crystal  case  method  remark  result
*Ru(CH2CHCHCH2)(CO)3 + *O → *Ru(CO)3 + *CH2CHCHCH2O on Ru(0001)  -  RPBE//rev-vdW-DF2  this method puts whole depositions too far uphill  reaction energy with each species adsorbed separately 0.67 eV
amorphous SiO2 with 4.1 OH per nm²  reaction [C2H3O2]* + AlMe2(OiPr) → Me* + [C2H3O2]AlMe(OiPr) (AlMe2(OiPr) = isopropoxodimethylaluminium) at a full inhibitor layer of acetic acid (bound by AcOH + OH* → C2H3O2* + H2O; 3.4 per nm²), less one molecule per cell,, 1.45 nm² cell  ωB97M-V//r2SCAN+rVV10  not checked against measurements; one patch of a glass that a learned potential made; the slab has a lower form  reaction energy before product desorption, relative to the separated reactants -1.99 eV; overall reaction energy, separated reactants to separated products -1.06 eV
Mo(110) with 3.6 I/nm² on the terrace  etch step *MoI3 + *I → MoI4(g) (the Mo is an adatom, and takes I from the terrace), 1.12 nm^2 surface supercell  RPBE//r2SCAN+rVV10  not checked against measurements; the open-shell product is less sure  energy change of reaction through to fully separated products 3.79 eV; desorption energy (E_des) of the gas-phase product 3.87 eV
a-Ta2O5 with an OH site density of 4.7 sites/nm²  reaction HfCp(NMe2)3 → Hf(C5H5)(NMe2)2* + NMe2* (HfCp(NMe2)3 = (cyclopentadienyl)tris(dimethylamido)hafnium), simulation cell cross-section 1.27 nm²  rev-vdW-DF2//r2SCAN+rVV10  not checked against measurements; one patch of a glass that a learned potential made; the slab has a lower form  reaction energy before product desorption, relative to the separated reactants -1.74 eV
decomposition of SiH2Cl* into SiHCl* and H* over the Mo/Si-terminated (110) facet of MoSi2 in its tetragonal phase  -  optB88-vdW//rev-vdW-DF2  not checked against measurements  reaction energy with each species adsorbed separately -0.06 eV
*CH3N(CH2)CHC(CH2)O → *CH2N(CH2)CHC(CH2)O + *H over Cu(111)  -  RPBE//rev-vdW-DF2  not checked against measurements  reaction energy with each species adsorbed separately 0.81 eV
reaction cyclo[C(CH3)(O)CHCHCHCH]* → (MeCp)* + O* on Rh(211)  -  RPBE//rev-vdW-DF2  not checked against measurements  reaction energy with each species adsorbed separately -1.12 eV
a-Si3N4 with 4.3 NH2/nm² and 4.3 NH/nm²  reaction N-H* + HfCl4 → N-HfCl3* + HCl at a full inhibitor layer of trichloro(propyl)silane (bound by Si(nPr)Cl3 + H* → SiC3H7Cl2* + HCl; 2.6 per nm²), simulation cell cross-section 1.16 nm²  ωB97M-V//r2SCAN+rVV10  not checked against measurements; its edge-sharing tetrahedra may be unusually reactive; one patch of a glass that a learned potential made; the slab has a lower form  reaction energy before product desorption, relative to the separated reactants 0.25 eV; overall reaction energy, separated reactants to separated products 0.49 eV
reaction Ir(EtCp)(CO)2* + O* → Ir(cyclo[C(CHCH3)CHCHCHCH])(CO)2* + OH* on Ir(111)  -  r2SCAN+rVV10//rev-vdW-DF2  this method puts whole depositions too far uphill  reaction energy with each species adsorbed separately -0.56 eV
H/Si(100)-(2×1) at one H per dimer atom  reaction RuCp2 → Ru(C5H5)* + C5H5* (with further changes of bonds, opening one of the surface's Si-Si bonds; RuCp2 = bis(cyclopentadienyl)ruthenium), simulation cell cross-section 1.18 nm²  optB88-vdW//r2SCAN+rVV10  not checked against measurements; other bonds change too  reaction energy before product desorption, relative to the separated reactants 1.18 eV
N(CH3)2 loss from AlH2(N(CH3)2)* to give AlH2* + N(CH3)2* on tungsten (110)  -  optB88-vdW//rev-vdW-DF2  this method puts whole depositions too far uphill  reaction energy with each species adsorbed separately 0.00 eV
reaction Ti(cyclo[CCHCHCHCHCH])(C6H6)* → Ti(C6H6)* + cyclo[CCHCHCHCHCH]* on Si-terminated C54-TiSi2(111)  -  rev-vdW-DF2  this method puts whole depositions too far uphill  reaction energy with each species adsorbed separately -0.99 eV
bare TiN(100)  reaction RuO4 → RuO3* + O* at a full inhibitor layer of trimethoxy(propyl)silane (bound by Si(nPr)(OMe)3 → SiC5H13O2* + CH3O*; 1.7 per nm²), less one molecule per cell,, 1.78 nm² cell  optB88-vdW//r2SCAN+rVV10  not checked against measurements; its electronic state is in doubt; other bonds change too  reaction energy before product desorption, relative to the separated reactants -8.24 eV